Computed values

When Al replacing Si at the (101) twin boundary in NiSi with the MnP structure (A = 1.01 nm² per solute) is calculated with r²SCAN (remark: not checked against measurements), the energy change on moving the solute from a substitutional site in bulk NiSi to the most stable segregation site is -0.14 eV.